[DFT-PBEsol] Ag2CuTaTe4 (space group P-42m): static k value = 8.8
[DFT-PBEsol] zincblende CdS (space group F-43m), ε_[111] = +2.4%, uniaxial (remark: doubtful): static k value = 10.1; vs lab value: unstrained CdS (P63mc): static permittivity = 8.9 (300 K)
[DFT-PBEsol] Ir4Sb4TeSe3 (space group R3): static k value = 25.1
[DFT-r2SCAN] K2Mg3GeP4 (space group C222): static k value = 13.3